transition-state theory on r2SCAN+rVV10 gives a lone Mo adatom on 3% biaxially compressed W(110) (remark: not checked against measurements) a jump rate per path along the easiest diffusion direction at 25 °C of 0.090 s⁻¹, a jump rate per path along the easiest diffusion direction at 100 °C of 44 s⁻¹, a jump rate per path along the easiest diffusion direction at 250 °C of 50000 s⁻¹ and a jump rate per path along the easiest diffusion direction at 400 °C of 2.5e+06 s⁻¹.
transition-state theory on PBEsol with r2SCAN+rVV10's prefactor predicts that a lone ruthenium atom on copper (111) carrying 25% of a monolayer of iodine (remark: not checked against measurements; the adatom is metastable, as it's lower once it enters or rearranges the surface; functionals disagree on its spin; the added element's arrangement is assumed) has a jump rate per path along the easiest diffusion direction at 25 °C of 8e+08 s⁻¹, a jump rate per path along the easiest diffusion direction at 100 °C of 4.3e+09 s⁻¹, a jump rate per path along the easiest diffusion direction at 250 °C of 2.9e+10 s⁻¹ and a jump rate per path along the easiest diffusion direction at 400 °C of 8.5e+10 s⁻¹.
transition-state theory on RPBE with r2SCAN+rVV10's prefactor gives a single Mo adatom on Mo(110) with Zn in a quarter of its top layer (remark: not checked against measurements; the added element's arrangement is assumed) a jump rate per path along the easiest diffusion direction at 25 °C of 3.1e-12 s⁻¹, a jump rate per path along the easiest diffusion direction at 100 °C of 2.1e-07 s⁻¹, a jump rate per path along the easiest diffusion direction at 250 °C of 0.069 s⁻¹ and a jump rate per path along the easiest diffusion direction at 400 °C of 79 s⁻¹.
transition-state theory on r2SCAN+rVV10 predicts that a single Ru adatom on Ru(0001) at an N coverage of 0.25 ML (remark: not checked against measurements; functionals disagree on its spin; the slab's magnetism may be an artefact; the added element's arrangement is assumed; the prefactor is assumed, and may be tenfold off) has a jump rate per path along the easiest diffusion direction at 25 °C of 2.9e+08 s⁻¹, a jump rate per path along the easiest diffusion direction at 100 °C of 2.7e+09 s⁻¹, a jump rate per path along the easiest diffusion direction at 250 °C of 3.7e+10 s⁻¹ and a jump rate per path along the easiest diffusion direction at 400 °C of 1.7e+11 s⁻¹.
transition-state theory on r2SCAN+rVV10 with RPBE's prefactor predicts that a single Co adatom on Co(0001) under 1.5% biaxial tensile strain (remark: not checked against measurements; only a scale, as the barrier is under 3 kT) has a jump rate per path along the easiest diffusion direction at 25 °C of 1.9e+11 s⁻¹, a jump rate per path along the easiest diffusion direction at 100 °C of 3.2e+11 s⁻¹, a jump rate per path along the easiest diffusion direction at 250 °C of 5.8e+11 s⁻¹ and a jump rate per path along the easiest diffusion direction at 400 °C of 8.1e+11 s⁻¹.
transition-state theory on RPBE with PBEsol's prefactor gives one Ti adatom on pseudomorphic 2 ML Ti/Ta(110) (remark: not checked against measurements; the added element's arrangement is assumed) a jump rate per path along the easiest diffusion direction at 25 °C of 4.4e+09 s⁻¹, a jump rate per path along the easiest diffusion direction at 100 °C of 1.4e+10 s⁻¹ and a jump rate per path along the easiest diffusion direction at 250 °C of 4.8e+10 s⁻¹.
transition-state theory on r2SCAN+rVV10 with PBEsol's prefactor predicts that a single Rh adatom on Rh(111) under 3% biaxial compressive strain (remark: not checked against measurements; the program warned about an electronic state; the slab's magnetism may be an artefact; only a scale, as the barrier is under 3 kT) has a jump rate per path along the easiest diffusion direction at 250 °C of 1.1e+11 s⁻¹ and a jump rate per path along the easiest diffusion direction at 400 °C of 2.1e+11 s⁻¹.